Calculated properties

[r2SCAN+rVV10] vacuum-separated ZrO2 (100) slab containing 6 cation planes and constructed from the antipolar orthorhombic structure (space group Pbca), indexed on a 10.1 × 5.3 × 5.1 Å cell, with 1 × (O replaced by NH) on each face per 27 Å² cell (remark: not checked against measurements; sensitive to the arrangement of H): size of the vacuum-level shift from one face to the other = 0.00 eV, ΔIP vs. bare film (bulk VBM reference, mean of both surfaces) = -0.84 eV
[ωB97M-V//ωB97X-D3(BJ)] TaCl4⁻ + NC4H8 channel of dissociative attachment to TaCl4(NC4H8) in the gas phase, ligand: pyrrolidino (remark: not checked against measurements; a ground state's spin is unsure): thermodynamic threshold energy at 0 K = 1.32 eV
[HSE06 on r2SCAN geometries] amorphous ternary oxide containing indium and gallium in a mole ratio of 1 to 5, O atom (bonded to 3 Ga; 3.49 Å from the defect) at an O vacancy holding two H (charge +2; as one H on metal and a hydroxyl; the missing O was bonded to 3 Ga; nearest metals Ga at 2.0 Å, Ga at 2.2 Å, Ga at 2.6 Å, Ga at 3.2 Å and Ga at 3.4 Å) (remark: such values missed their lab check; a learned potential made the glass): ¹⁷O quadrupole coupling C_Q (eQV_zz/h) = 6.96 MHz
[PBEsol ΔSCF on HSE06 geometries] non-crystalline SiO2 layer over a non-crystalline InGaZnO4 underlayer, In atom (bonded to 5 O at 2.00 to 2.34 Å; 3.4 Å from the defect's centre; 0.6 Å into the amorphous SiO2 from the interface) at an O vacancy (charge +2; 1.3 Å into the amorphous InGaZnO4 from the interface) in a stack (remark: atoms' shifts narrowly missed their lab check; one small model of the interface; includes a wider rearrangement of the stack; atoms move off their sites; not converged with the cell's size): In 3d core-level shift relative to the same atom in the defect-free structure = 1.24 eV, initial-state contribution to the In 3d core-level shift relative to the same atom without the defect = 1.28 eV
[RPBE on r2SCAN geometries] Au (Fm-3m), nickel replacing gold at the intrinsic stacking fault on the (111) plane (remark: not checked against measurements; this method finds another magnetic state): segregation energy at the site closest to the fault plane (negative = bound) = 0.063 eV, minimum segregation energy among sites near the fault, negative if attractive = 0.004 eV
[r2SCAN ΔSCF on r2SCAN+rVV10 geometries] bare TiN(100) surface, C atom (in C3H9Si; bonded to 3 H and Si; one of 3 alike) of the adsorbed product of the step SiMe3(NMe2) → SiMe3* + NMe2*, coverage 0.86 per nm² (remark: not checked against measurements; the product may have lower forms; the hole is probably overscreened in this small cell): C 1s core-level shift vs. C bound to 3 H and Si in gas-phase DMATMS after adding the work function of the adsorbate-free surface = -1.61 eV, final-state component of the C 1s CLS vs C bonded to 3 H and Si in Me3SiNMe2(g), with the adsorbate-free surface work function Φ added = -2.06 eV
[RPBE//rev-vdW-DF2] CH3CCHCCH2 on Ni/Si-terminated NiSi(111) (remark: the same calculation in rev-vdW-DF2 missed its lab check): formation energy (reference species: CH4(g), H2(g)) = 5.63 eV
[PBEsol on r2SCAN geometries] Na atom inserted into amorphous La2O3, charge +1, Fermi level at mid-gap, mean over cells' lowest sites (remark: not checked against measurements; a learned potential made the glass; the glass settled further in some cells): formation energy with μ_Na = E(bulk Na) = -1.34 eV, insertion energy relative to an isolated Na atom = -2.50 eV